Simulation summary

- Ba2Cd2Sb3 (C2/m): r2SCAN+rVV10 first moment of the normalized phonon density of states 92 1/cm, Debye temperature from the mean lattice vibrational frequency 177 K, largest phonon DOS gap 21 1/cm, zero-point vibrational energy 17.2 meV per atom, specific heat at constant volume at 298 K 0.198 J g⁻¹ K⁻¹